DFT-PBEsol gives ordered MgAl2.5In0.5 (C222, #21) a near-Fermi-level density of states (DOS, window half-width ≈ 0.4 eV) of 0.391 states/eV per atom, a Γ-point frequency of the computational cell's topmost phonon branch of 294.1 cm⁻¹ and an energy of mixing ΔE_mix (reference states: MgIn3 and MgAl3, both in space group I4/mmm) of 34.61 meV atom⁻¹.

MS-PBEl gives CuPdPO (P4/nmm, #129) an enthalpy of formation of -0.25 eV/atom.

MS1 gives La2O2Se (I4/mmm, #139) (ε_biax = +0.5% in the (001) plane) a calculated E_g^dir of 3.038 eV.

r2SCAN+D3(BJ) predicts that YHBrI (P63mc, #186) (uniaxially strained by -1% along [0001]) (remark: without LO-TO splitting) has a highest-frequency Γ mode without LO–TO splitting of 1009 cm⁻¹.

DFT (LDA) predicts that PdKRbBr4 (Pmmm, #47) (at 6 GPa) has an atomic volume of 25.7 Å3/atom.

r2SCAN+D3(BJ) predicts that GaInSSe (P3m1, #156) (ε_biax = +0.75% in the (0001) plane) has a perpendicular strain ε_⊥ along the (0001) normal of -0.511 %.

r2SCAN+rVV10 predicts that InPd9Sb2 (P-3m1, #164) (using the Ni9InSb2 cell parameters) has a calculated E_g of 0.00 eV.

RPA@r2SCAN predicts that ordered HfTe0.75Se0.25 (C2, #5) has an energy of mixing ΔE_mix (reference states: HfSe and HfTe, both in space group I41md) of 44.39 meV atom⁻¹.

DFT-PBEsol predicts that alpha-quartz SiO2 (remark: doubtful: two programs disagree under PBEsol) has a directionally averaged linear coefficient of thermal expansion (CTE) at 300 K of 14.04 ppm/K and a linear thermal expansivity along c at 300 K of 11.36 ppm/K. Experimentally, it has a linear thermal expansion coefficient of 14 10⁻⁶/K (quartz, quartz sand) and a linear thermal expansion coefficient of 7.8 10⁻⁶/K (α quartz, single crystal, along c).

hybrid DFT (HSE06) predicts that CaBa3N2O (P4/mmm, #123) has a near-Fermi-level density of states (DOS, window half-width ≈ 0.2 eV) of 0.211 states/eV per atom.

PET-MAD-S 1.6 (machine-learned potential) gives CaRb2Cl2I2 (I4/mmm, #139) (ε_biax = +1% in the (001) plane) an energy difference ΔE with respect to the unstrained lattice of 1.135 meV atom⁻¹ and a mean in-plane stress σ_∥ (positive = tensile) of 0.460 GPa.

hybrid DFT (HSE06) gives In3Rh2 (P-3m1, #164) (uniaxially strained by -1.6% along [0001]) (remark: without LO-TO splitting) a highest-frequency Γ mode without LO–TO splitting of 208 cm⁻¹.